{"formula": "Cr1 O2 Pt1", "sg": "No. 12", "xc": "DFT (PBEsol)", "mean bond length between the Pt site and its 2 nearest neighbours [angstrom]": 2.004}